DFT results

According to TPSS, BaO6Ru2Sr (#44) has a magnetic moment per atom of 0.4 μB/atom.
According to RPBE, GeNi2Ru (#225) (on the lattice of RuNi2Sn) has a magnetic moment per atom of 0.4 μB/atom.
According to PBE+D3(BJ), VSnS4 (P3m1) has a magnetic moment per atom of 0.2 μB/atom.
At the PBE+U level, Ca2O8SrV2 (#166) shows a magnetic moment per atom of 0.0 μB/atom.
At the PBEsol level, Fe2Mn (#69) (-4.5% biaxial strain in the (001) plane) shows a magnetic moment per atom of 1.5 μB/atom.
At the LDA level, S2Te2VW (#187) shows a magnetic moment per atom of 0.2 μB/atom.
At the r²SCAN+rVV10 level, SSm (#225) shows a magnetic moment per atom of 2.9 μB/atom.
According to PBEsol, CdCu2MgO4 (#6) has a magnetic moment per atom of 0.2 μB/atom.
At the rVV10 level, NiPS3 (#12) (+1.5% biaxial strain in the (001) plane) shows a magnetic moment per atom of 0.0 μB/atom.
According to PBE, O6RuSnSr2 (#12) (+0.5% uniaxial strain along [100]) has a magnetic moment per atom of 0.2 μB/atom.
According to PBE, Mn8SiZr3 (#156) (spins ferromagnetic) has a magnetic moment per atom of 0.1 μB/atom.
According to LDA, BCoNi (#69) has a magnetic moment per atom of 0.2 μB/atom.